## missing oxygen atom in a low-density amorphous InGaZnO4 network of 5.53 g/cm³, sample-averaged
HSE06 (relaxed in HSE06) + transition-state theory with r2SCAN prefactors results
remark: a learned potential made the glass; not checked against measurements
log10 of the defect diffusion coefficient in cm²/s for charge state +2 at 100 °C: -20.6
log10 of the defect diffusion coefficient in cm²/s for charge state +2 at 200 °C: -16.6
log10 of the defect diffusion coefficient in cm²/s for charge state +2 at 300 °C: -14.0
log10 of the defect diffusion coefficient in cm²/s for charge state +2 at 400 °C: -12.2